Calculated properties

the aluminum vanadium oxide AlVO4 (I-4m2) was studied in PET-OMat-S (machine-learned potential), where its mean atomic volume equals 11 Å^3/atom.